First-principles data

## HfO₂ (amorphous, 6.7 surface F per nm²), reaction Ru(dmbd)(CO)3 → Ru(dmbd)(CO)2* + CO (Ru(dmbd)(CO)3 = tricarbonyl(2,3-dimethylbutadiene)ruthenium), 1.19 nm² supercell
rev-vdW-DF2//r2SCAN+rVV10 results
remark: not checked against measurements; one patch of a glass that a learned potential made; the slab has a lower form
reaction energy with the products still adsorbed, referenced to the separated reactants: 0.18 eV
reaction energy including product desorption, relative to the separated reactants: 0.64 eV
E_des of the gaseous product: 0.47 eV